Compound; Case; Functional; Remark; Result
V_Zn near the a-Al2O3/a-InGaZn4O7 interface; 2.4 Å into the a-InGaZn4O7 from interface 1; HISS; "one site in one model; includes a wider rearrangement of the stack; the same calculation in HSE06 missed its lab check"; (0/-2) charge transition level above the VBM of amorphous InGaZn4O7 1.05 eV
wurtzite CoO(0001) with 5.7 bridging OH per nm² (a model of native cobalt oxide); reaction MoCl5 → MoCl4* + Cl*, simulation cell cross-section 1.40 nm²; HSE06-D3(BJ)//r²SCAN+rVV10; "not checked against measurements; its electronic state is in doubt; other bonds change too"; reaction energy to the adsorbed products relative to the separated reactants (annealed surface) -3.93 eV